{"formula": "Ca2AlCrF10", "sg": "P-1", "xc": "HSE06", "magnetic moment [μB/atom]": 0.21}
{"formula": "CrIr5", "sg": "Cmmm", "case": "spins parallel", "xc": "MS-PBEl", "magnetic moment [μB/atom]": 0.17}
{"formula": "NpMn2", "sg": "Fd-3m", "xc": "PBEsol+SOC", "remark": "doubtful", "magnetic moment [μB/atom]": 0.16, "measured": "NpMn2 (Laves phase, Fd-3m): saturation moment per atom 0.133 μB (polycrystal, 5 K, extrapolated to saturation)"}
{"formula": "Sc2MnAgC", "sg": "P4/mmm", "xc": "HSE06", "remark": "not the ground state", "magnetic moment [μB/atom]": 0.61}